Calculated properties

DFT (r2SCAN) gives monoclinic Ca2AlTaO6 in No. 14 a mean Bader basin volume V_Bader of Ca of 11.2 Å³, a mean Bader basin volume V_Bader of Al of 3.2 Å³, a mean Bader basin volume V_Bader of Ta of 8.7 Å³ and a mean Bader basin volume V_Bader of O of 12.7 Å³.

DFT (r2SCAN) gives tetragonal Y5Ni2Cu in No. 140 a mean Bader basin volume V_Bader of Y of 19.7 Å³, a mean Bader basin volume V_Bader of Ni of 26.9 Å³ and a mean Bader basin volume V_Bader of Cu of 33.9 Å³.

DFT (r2SCAN) predicts that monoclinic Mn4Se3S2 in No. 12 has a mean Bader basin volume V_Bader of Mn of 11.3 Å³, a mean Bader basin volume V_Bader of Se of 27.0 Å³ and a mean Bader basin volume V_Bader of S of 25.9 Å³.

DFT (r2SCAN) gives orthorhombic Pd5Cu2Au in No. 71 a mean Bader basin volume V_Bader of Pd of 15.2 Å³, a mean Bader basin volume V_Bader of Cu of 11.3 Å³ and a mean Bader basin volume V_Bader of Au of 18.1 Å³.

DFT (r2SCAN) predicts that Cr4Mn3 in I4/mmm has a mean Bader basin volume V_Bader of Cr of 13.7 Å³ and a mean Bader basin volume V_Bader of Mn of 14.4 Å³.

r2SCAN+rVV10 predicts that monoclinic Na3Pr2TmSe6 in No. 12 has a mean Bader basin volume V_Bader of Na of 9.6 Å³, a mean Bader basin volume V_Bader of Pr of 20.4 Å³, a mean Bader basin volume V_Bader of Tm of 15.3 Å³ and a mean Bader basin volume V_Bader of Se of 38.5 Å³.

DFT (r2SCAN) predicts that cubic Ba2CdAmO6 in No. 225 has a mean Bader basin volume V_Bader of Ba of 23.9 Å³, a mean Bader basin volume V_Bader of Cd of 13.1 Å³, a mean Bader basin volume V_Bader of Am of 13.1 Å³ and a mean Bader basin volume V_Bader of O of 14.0 Å³.

DFT (r2SCAN) predicts that hexagonal Sr3AuAl3Ge2 in No. 189 has a mean Bader basin volume V_Bader of Sr of 18.5 Å³, a mean Bader basin volume V_Bader of Au of 35.2 Å³, a mean Bader basin volume V_Bader of Al of 17.6 Å³ and a mean Bader basin volume V_Bader of Ge of 33.4 Å³.

DFT (r2SCAN) gives tetragonal Sr2NiIr3Ga4 in No. 115 a mean Bader basin volume V_Bader of Sr of 17.2 Å³, a mean Bader basin volume V_Bader of Ni of 15.8 Å³, a mean Bader basin volume V_Bader of Ir of 25.8 Å³ and a mean Bader basin volume V_Bader of Ga of 14.8 Å³.

r2SCAN+U gives monoclinic TlCeW2O8 in No. 15 a mean Bader basin volume V_Bader of Tl of 26.9 Å³, a mean Bader basin volume V_Bader of Ce of 17.2 Å³, a mean Bader basin volume V_Bader of W of 9.1 Å³ and a mean Bader basin volume V_Bader of O of 13.5 Å³.

DFT (r2SCAN) predicts that YMgNi2 in Amm2 has a mean Bader basin volume V_Bader of Y of 16.1 Å³, a mean Bader basin volume V_Bader of Mg of 7.2 Å³ and a mean Bader basin volume V_Bader of Ni of 23.9 Å³.

r2SCAN+U predicts that tetragonal Sr2NdCu2NbO8 in No. 140 has a mean Bader basin volume V_Bader of Sr of 16.3 Å³, a mean Bader basin volume V_Bader of Nd of 15.3 Å³, a mean Bader basin volume V_Bader of Cu of 9.6 Å³, a mean Bader basin volume V_Bader of Nb of 8.8 Å³ and a mean Bader basin volume V_Bader of O of 12.7 Å³.

DFT (r2SCAN) predicts that tetragonal TiFeNi14 in No. 123 has a mean Bader basin volume V_Bader of Ti of 8.7 Å³, a mean Bader basin volume V_Bader of Fe of 10.0 Å³ and a mean Bader basin volume V_Bader of Ni of 11.1 Å³.

DFT (r2SCAN) gives orthorhombic FeRh5Pt6 in No. 71 a mean Bader basin volume V_Bader of Fe of 9.5 Å³, a mean Bader basin volume V_Bader of Rh of 13.7 Å³ and a mean Bader basin volume V_Bader of Pt of 15.9 Å³.

r2SCAN+rVV10 predicts that monoclinic Cd2ZnTe3 in No. 9 has a mean Bader basin volume V_Bader of Cd of 24.4 Å³, a mean Bader basin volume V_Bader of Zn of 17.1 Å³ and a mean Bader basin volume V_Bader of Te of 42.6 Å³.

r2SCAN+rVV10 gives monoclinic C11H16O2S5 in No. 4 a mean Bader basin volume V_Bader of C of 8.7 Å³, a mean Bader basin volume V_Bader of H of 6.2 Å³, a mean Bader basin volume V_Bader of O of 12.2 Å³ and a mean Bader basin volume V_Bader of S of 27.1 Å³.